rhombohedral YNa₂RbCl₆ in #146
functional: r²SCAN
Eg (r2SCAN, no SOC): 5.81 eV

tetragonal Mo₄LuNa₅O₁₆ in #88
functional: r²SCAN
Eg (r2SCAN, no SOC): 4.20 eV

triclinic C₁₁H₈AgN₅O₃ in #2
functional: r²SCAN
Eg (r2SCAN, no SOC): 2.22 eV

monoclinic RhBiLi₄O₆ in #5
functional: r²SCAN
Eg (r2SCAN, no SOC): 1.21 eV

C12H17N3O3 in P-1
functional: r²SCAN
Eg (r2SCAN, no SOC): 2.07 eV

Sn2SiSe4 in P21/m
functional: r²SCAN
Eg (r2SCAN, no SOC): 1.08 eV

HgSe in Pnma
functional: r²SCAN
Eg (r2SCAN, no SOC): 0.42 eV
experiment: HgSe (F-43m): band gap 0.0 eV (zero-gap material)

cubic magnesium fluosilicate in #225
functional: r²SCAN
Eg (r2SCAN, no SOC): 8.56 eV